amorphous InGaZnO4, Zn atom (bonded to 5 O; 3.42 Å from the defect) at interstitial H (charge -1; as H on metal; nearest metals In at 1.9 Å, In at 2.0 Å, Zn at 3.3 Å, Zn at 3.3 Å and Ga at 3.3 Å)
functional: r2SCAN
remark: such values missed their lab check; a learned potential made the glass; usually not the lowest form at this charge
electric quadrupole interaction constant C_Q(⁶⁷Zn): 20.2 MHz
asymmetry η_Q of the quadrupole coupling tensor: 0.55

amorphous In-Zn-O with In:Zn = 1:2, Zn atom (bonded to 3 O and 1 H; to 3 O without the defect; 1.82 Å from the defect) at interstitial H (charge -1; as H on metal; nearest metals Zn at 1.7 Å, Zn at 1.8 Å, In at 2.1 Å, Zn at 3.1 Å and Zn at 3.7 Å)
functional: r2SCAN
remark: such values missed their lab check; a learned potential made the glass; usually not the lowest form at this charge
electric quadrupole interaction constant C_Q(⁶⁷Zn): 31.5 MHz
asymmetry η_Q of the quadrupole coupling tensor: 0.23

amorphous In-Ga-Zn-O (In:Ga:Zn = 1:1:4), Zn atom (bonded to 4 O; 2.73 Å from the defect) at interstitial H (charge -1; as a hydroxyl; nearest metals Zn at 2.2 Å, Zn at 2.3 Å, In at 2.5 Å, Zn at 2.7 Å and Zn at 2.9 Å)
functional: HSE06 on r2SCAN geometries
remark: such values missed their lab check; a learned potential made the glass; metals trap two of the electrons, and in HSE06 such forms are almost never as stable as charge +1; includes a lasting rearrangement of the glass
electric quadrupole interaction constant C_Q(⁶⁷Zn): 27.6 MHz

amorphous In-Zn-O with In:Zn = 1:3, Zn atom (bonded to 4 O; 3.46 Å from the defect) at interstitial H (charge -1; as a hydroxyl; nearest metals Zn at 2.4 Å, Zn at 2.4 Å, In at 2.5 Å, In at 2.6 Å and Zn at 3.4 Å)
functional: LAK on r2SCAN geometries
remark: such values missed their lab check; a learned potential made the glass; it may ionize in a larger cell; metals trap two of the electrons, and in HSE06 such forms are almost never as stable as charge +1
electric quadrupole interaction constant C_Q(⁶⁷Zn): 27.4 MHz